r²SCAN run on PdCo2Ta2 in P4/mbm finished: unscreened plasma energy of free electrons = 2.89 eV, least unscreened plasma energy over polarisations = 2.30 eV, lowest plasmon = 16.03 eV, sunlight absorbed by an opaque piece = 44 %, daylight through a 10 nm film = 19 %, width of hyperbolic range = 0.00 eV
r²SCAN run on La2CaSr in P4mm finished: plasma frequency = 1.84 eV, rms Fermi velocity = 2.25 ×10⁵ m/s, resistivity times mean free path = 35.5 ×10⁻¹⁶ Ω m², lowest plasma frequency = 1.68 eV, highest plasma frequency = 1.91 eV, resistivity times mean free path along best axis = 32.7 ×10⁻¹⁶ Ω m²
r²SCAN+rVV10 shifted to the HSE06 gap run on Ba3Rb2Br8 in C2/m finished: onset of direct absorption at 1 per μm = 5.82 eV, computed onset above band gap = 0.15 eV, onset of direct absorption at 10 per μm = 6.25 eV, direct absorption at 589 nm = 0.00 per μm, efficiency of an ideal solar cell 0.5 μm thick by direct absorption = 0.0 %
r²SCAN run on AuRh2Ti3 in P4/mmm finished: mean Bader charge (Ti) = 1.39 e, mean Bader charge (Rh) = -1.45 e, mean Bader charge (Au) = -1.27 e
r²SCAN+rVV10 run on ThCe2Sr3P6 in C2/m finished: nearest neighbours (Ce–P) = 2.87 Å, nearest neighbours (Th–P) = 2.90 Å, nearest neighbours (Sr–P) = 3.09 Å
r²SCAN run on Zn7Ag5Ca in Imm2 finished: states at the Fermi level per eV per atom of its element (Ca 3d) = 0.63, states at the Fermi level per eV per atom of its element (Ag 4d) = 0.041, states at the Fermi level per eV per atom of its element (Zn 3d) = 0.005
r²SCAN run on Al12NiCr in Amm2 finished: electrons per atom (filled shells, Cr 3d) = 5.7, band centre from the Fermi level (filled shells, Cr 3d) = -1.73 eV, electrons per atom (filled shells, Ni 3d) = 8.9, band centre from the Fermi level (filled shells, Ni 3d) = -3.06 eV, electrons per atom (filled shells, Al 3p) = 2.1, band centre from the Fermi level (filled shells, Al 3p) = -4.44 eV
r²SCAN run on Ga2Rh4Y3 in C2/m finished: bulk modulus = 115 GPa